Computed values

Compound; Symmetry; System; Method; Remark; Frequency up to which the spectral thermal conductivity integrates to 50% of κ_lat [THz]; Phonon mean free path at 50% cumulative thermal conductivity [nm]
monoclinic HfO2; P21/c; vacancy on O's site, fourfold O site, charge +2, no free-carrier scattering, 1e20 defects/cm³, 300 K, relaxation-time approximation; HSE06 (partly with r2SCAN force constants) + T-matrix and Boltzmann transport; "the same calculation in r2SCAN missed its lab check on dopants that give free carriers; the defect's scattering is probably a little low; the host's anharmonic force constants fit less well than usual; a lower structure may have been missed; this charge state may not be the stable one"; 2.1; 35